DFT results

compound & space group & case & functional & remark & result \\
\hline
rhombohedral Br3Cs2F3Tl2 & R3m & - & LDA & - & heat of formation -1.87 eV per atom \\
Co2Si-type GeNi2 & - & (100)-plane biaxial strain: -3% & r2SCAN & - & DOS within ~0.4 eV of EF 0.406 states/eV per atom \\
monoclinic CuZr & Cm & - & PBEsol & - & V/N 16.9 Å³/atom \\
trigonal CNNb2 & P-3m1 & +2% (0001) biaxial strain, out-of-plane dimension fixed & PBEsol & - & minimum optical phonon frequency ω_min at the Γ point (imaginary modes negative) 158.0 cm⁻¹ \\
monoclinic O3SiZn & C2/m & - & PBE & - & Debye temperature derived from elastic moduli 551.3 K \\
MoS3SeW & - & two-dimensional crystal & r2SCAN & doubtful & valence band maximum below the vacuum level 6.02 eV \\
antifluorite Ir2P & - & - & r2SCAN & - & heat of formation -0.47 eV per atom \\
PbSrTi2O6 & P4mm & - & PBE & - & mass per unit volume 6.397 g/cm^3; average nearest-neighbour interatomic distance 2.048 angstrom; lattice parameter a 3.928 angstrom; ⟨d⟩ from the Pb site to its 12 NNs 2.844 angstrom \\